{"compound": "CaMg14MnO16", "space_group": "Pmmm", "method": "r²SCAN+U", "electron effective mass [electron masses]": 0.37}
{"compound": "Cs2BaCu2Cl6", "space_group": "C2/m", "method": "r²SCAN+rVV10", "electron effective mass [electron masses]": 0.48}
{"compound": "PdThTe2", "space_group": "P3m1", "method": "r²SCAN+rVV10", "electron effective mass [electron masses]": 0.77}
{"compound": "C3H6IN3S2", "space_group": "C2/c", "method": "r²SCAN+rVV10", "electron effective mass [electron masses]": 4.60}
{"compound": "CaB3O5(OH)", "space_group": "Pna21", "method": "r2SCAN meta-GGA", "electron effective mass [electron masses]": 0.68}
{"compound": "K2Mg2SbP", "space_group": "P4mm", "method": "r²SCAN+rVV10", "electron effective mass [electron masses]": 0.28}
{"compound": "HgMnCl6", "space_group": "R-3m", "method": "r²SCAN+U+rVV10", "electron effective mass [electron masses]": 5.50}
{"compound": "C22H8F14N2O4", "space_group": "P-1", "method": "r²SCAN+rVV10", "electron effective mass [electron masses]": 3.70}
{"compound": "K3AuH4", "space_group": "Pmmn", "method": "r2SCAN meta-GGA", "electron effective mass [electron masses]": 0.55}
{"compound": "CsRb3I4", "space_group": "Cmmm", "method": "r²SCAN+rVV10", "electron effective mass [electron masses]": 0.35}
{"compound": "K4CuNi3F12", "space_group": "Im-3m", "method": "r²SCAN+U", "electron effective mass [electron masses]": 10.00}
{"compound": "Rb2K3TlBr6", "space_group": "C2/m", "method": "r²SCAN+rVV10", "electron effective mass [electron masses]": 0.79}
{"compound": "Mg3FeO4", "space_group": "P21/m", "method": "r²SCAN+U", "electron effective mass [electron masses]": 11.00}
{"compound": "K3B5O8(OH)2", "space_group": "Fdd2", "method": "r2SCAN meta-GGA", "electron effective mass [electron masses]": 0.59}
{"compound": "RbLiAg2Te2", "space_group": "C2/m", "method": "r²SCAN+rVV10", "electron effective mass [electron masses]": 0.28}
{"compound": "MgZr2F10", "space_group": "C2/c", "method": "r2SCAN meta-GGA", "electron effective mass [electron masses]": 6.00}